CCSD(T) with a fixed core hole on r2SCAN+rVV10 geometries gives a C atom (bonded to 3 C; one of 2 alike) of gaseous 2,3-dimethyl-1,3-butadiene (dmbd) (isolated molecule) a core-level C 1s binding-energy shift (relative to C bonded to 4 H in gaseous CH4) of -0.18 eV.
r2SCAN ΔSCF on r2SCAN+rVV10 geometries gives a C atom (bonded to 3 H and Si; one of 2 alike) of intact adsorbed SiMe2(NMe2)2 on pristine (0001) facet of β-phase Si₃N₄ (coverage 0.67 per nm²) (remark: not checked against measurements; the surface is metastable, as it has a lower form; at best metastable, as a reacted form is lower) a core-level C 1s binding-energy shift (relative to C bonded to 3 H and Si in gaseous SiMe2(NMe2)2) of 0.74 eV, an initial-state part of the C 1s shift (relative to C bonded to 3 H and Si in gaseous SiMe2(NMe2)2) of 1.75 eV and a final-state (screening) part of the C 1s shift (relative to C bonded to 3 H and Si in gaseous SiMe2(NMe2)2) of -1.01 eV.
PBEsol ΔSCF on r2SCAN+rVV10 geometries predicts that a C atom (in C2H5; bonded to 2 H and C, and to O of the surface) of reacted GaEt3 (split into C4H10Ga (on O) and C2H5CuO (with CuO from the slab, with no bond to the surface)) on clean (111)-oriented Cu₂O surface (coverage 0.81 per nm²) (remark: not checked against measurements; another termination may be more stable; the surface is metastable, as it has a lower form; includes a rearrangement of the slab; other products may be lower) has a core-level C 1s binding-energy shift (relative to C bonded to 2 H, C and Ga in gaseous GaEt3) of 1.33 eV.
r2SCAN ΔSCF on r2SCAN+rVV10 geometries predicts that a C atom (bonded to H, 2 C and Mo; C-C 1.39 to 1.42 Å, C-Mo 2.42 Å; one of 5 alike) of intact adsorbed Mo(C6H6)2 on pristine W(110) (coverage 0.88 per nm²) (remark: not checked against measurements; partly dissociated, with a bond stretched by over 18%; a charge-transfer final state, so the main line may lie higher) has a core-level C 1s binding-energy shift (relative to C bonded to H, 2 C and Mo in gaseous Mo(C6H6)2, after adding the adsorbate-free surface's work function) of 0.03 eV and a final-state (screening) part of the C 1s shift (relative to C bonded to H, 2 C and Mo in gaseous Mo(C6H6)2, after adding the adsorbate-free surface's work function) of -2.14 eV.
PBEsol ΔSCF on r2SCAN+rVV10 geometries predicts that a C atom (bonded to H and 2 C, and to Si of the surface) of intact adsorbed pyrrole on clean NiSi(010) (Pnma setting, b the shortest axis) (coverage 0.89 per nm²) (remark: not checked against measurements; the thin slab distorts; the surface is metastable, as it has a lower form) has a core-level C 1s binding-energy shift (relative to C bonded to H and 2 C in gaseous pyrrole, after adding the adsorbate-free surface's work function) of -0.60 eV.
r2SCAN ΔSCF on r2SCAN+rVV10 geometries gives a C atom (bonded to H and 2 N; C-N 1.33 to 1.35 Å) of intact adsorbed 1,2,4-triazole on (-111)-oriented monoclinic ZrO₂ after surface hydroxylation (4.5 × 10¹⁴ OH/cm² in bridging sites) (coverage 0.75 per nm²) (remark: not checked against measurements) a core-level C 1s binding-energy shift (relative to C bonded to H and 2 N in gaseous triazole, 1.32 and 1.36 Å from its heavy neighbours) of -0.80 eV, an initial-state part of the C 1s shift (relative to C bonded to H and 2 N in gaseous triazole, 1.32 and 1.36 Å from its heavy neighbours) of 0.56 eV and a final-state (screening) part of the C 1s shift (relative to C bonded to H and 2 N in gaseous triazole, 1.32 and 1.36 Å from its heavy neighbours) of -1.36 eV.
r2SCAN ΔSCF on r2SCAN+rVV10 geometries predicts that a C atom (bonded to 3 H and N; C-N 1.47 Å; one of 5 alike) of intact adsorbed Al(NMe2)3 on pristine Ir(111) (coverage 0.98 per nm²) (remark: not checked against measurements) has a core-level C 1s binding-energy shift (relative to C bonded to 3 H and N in gaseous Al(NMe2)3, after adding the adsorbate-free surface's work function) of -0.55 eV, an initial-state part of the C 1s shift (relative to C bonded to 3 H and N in gaseous Al(NMe2)3, after adding the adsorbate-free surface's work function) of 1.72 eV and a final-state (screening) part of the C 1s shift (relative to C bonded to 3 H and N in gaseous Al(NMe2)3, after adding the adsorbate-free surface's work function) of -2.27 eV.
r2SCAN ΔSCF on r2SCAN+rVV10 geometries gives a C atom (bonded to H, O and C, and to N of the surface) of intact adsorbed butanal on amorphous Si2N2O with 1.7 NH2, 3.4 OH and 3.4 NH per nm² (coverage 0.85 per nm²) (remark: not checked against measurements; one small patch, and a learned potential made the glass; the surface is metastable, as it has a lower form) a core-level C 1s binding-energy shift (relative to C bonded to H, O and C in gaseous butanal) of -1.17 eV, an initial-state part of the C 1s shift (relative to C bonded to H, O and C in gaseous butanal) of 0.43 eV and a final-state (screening) part of the C 1s shift (relative to C bonded to H, O and C in gaseous butanal) of -1.60 eV.
RPBE ΔSCF on r2SCAN+rVV10 geometries gives a C atom (in C2H6N; bonded to 3 H and N; one of 2 alike) of the adsorbed product of the step Ti(NMe2)4 → Ti(NMe2)3* + NMe2* on pristine Co(0001) (coverage 1.19 per nm²) (remark: not checked against measurements; the product may have lower forms) a core-level C 1s binding-energy shift (relative to C bonded to 3 H and N in gaseous Ti(NMe2)4, a mean over 8 such atoms, after adding the adsorbate-free surface's work function) of -0.90 eV.
RPBE ΔSCF on r2SCAN+rVV10 geometries gives a C atom (in C16H40N4Ta, which has no bond to the surface; bonded to 3 H and C; one of 9 alike) of reacted Ta(NtBu)(NEt2)3 (turned into C16H40N4Ta (with H from the slab, with no bond to the surface)) on Ru(0001)-(1×1)-H with H in all fcc hollows (coverage 0.63 per nm²) (remark: not checked against measurements; other products may be lower; the hole is probably overscreened in this small cell) a core-level C 1s binding-energy shift (relative to C bonded to 3 H and C in gaseous Ta(NtBu)(NEt2)3, a mean over 9 such atoms, after adding the adsorbate-free surface's work function) of 0.50 eV.
PBEsol ΔSCF on r2SCAN+rVV10 geometries gives a C atom (in a molecule with no bond to the surface; bonded to 2 H and 2 C; one of 2 alike) of intact adsorbed tricarbonyl(1,3-cyclohexadiene)ruthenium on amorphous Al₂O₃ with a surface OH density of 7.2 nm⁻² (coverage 0.90 per nm²) (remark: not checked against measurements; one small patch, and a learned potential made the glass; the surface is metastable, as it has a lower form) a core-level C 1s binding-energy shift (relative to C bonded to 2 H and 2 C in gaseous Ru(chd)(CO)3) of -0.71 eV.
RPBE ΔSCF on r2SCAN+rVV10 geometries gives a C atom (in C12H35HfN4; bonded to 3 H and C; one of 4 alike) of reacted Hf(NEtMe)4 (turned into C12H35HfN4 (with H3 from the slab, on O)) on (111) face of TiN with a full O adlayer, one-third H-capped, occupying the positions of the missing next N layer (coverage 0.62 per nm²) (remark: not checked against measurements; an idealized termination; other products may be lower; the hole is probably overscreened in this small cell) a core-level C 1s binding-energy shift (relative to C bonded to 3 H and C in gaseous Hf(NEtMe)4, after adding the adsorbate-free surface's work function) of -0.39 eV.
r2SCAN ΔSCF on r2SCAN+rVV10 geometries predicts that a C atom (in CHO2; bonded to H and 2 O) of the adsorbed product of the step OH* + HCOOH → O2CH* + H2O on In₂O₃(111) (bixbyite, hydroxylated, bridging OH: 3.4 nm⁻²) (coverage 0.56 per nm²) (remark: not checked against measurements; the product may have lower forms; less sure, as electrons probably drifted into a level that the hole pulls down) has a core-level C 1s binding-energy shift (relative to C bonded to H and 2 O in gaseous HCOOH) of -2.74 eV and a final-state (screening) part of the C 1s shift (relative to C bonded to H and 2 O in gaseous HCOOH) of -2.07 eV.
all-electron r2SCAN ΔSCF on r2SCAN+rVV10 geometries predicts that a C atom (bonded to 3 H and Bi; one of 3 alike) of gaseous trimethylbismuth (BiMe3) (isolated molecule) (remark: its lab check passed, but lacked some of these elements) has a core-level C 1s binding-energy shift (relative to C bonded to 4 H in gaseous CH4) of -1.35 eV.
PBEsol ΔSCF on r2SCAN+rVV10 geometries predicts that a C atom (in CH3; bonded to 3 H, and to Ge of the surface) of reacted InMe3 (split into CH3In (on Ge and Si), CH3 (on Ge) and CH3 (on Si)) on p(2×2) asymmetric-dimer phase of clean Si₀.₅Ge₀.₅(100) (coverage 0.82 per nm²) (remark: not checked against measurements; one random arrangement of the alloy; other products may be lower) has a core-level C 1s binding-energy shift (relative to C bonded to 3 H and In in gaseous InMe3) of -0.49 eV.
r2SCAN ΔSCF predicts that antisite B on the N sublattice adjacent to a C dopant on a N site (BN–CN) in h-boron nitride (at the measured lattice, charge +3, atom: C with 4 B at 1.54 to 1.59 Å, part of the defect) (remark: such values missed their lab check) has a core-level C 1s binding-energy shift (relative to C on N's site at charge -1) of 6.15 eV, an initial-state part of the C 1s shift (relative to C on N's site at charge -1) of 6.09 eV and a final-state (screening) part of the C 1s shift (relative to C on N's site at charge -1) of 0.06 eV.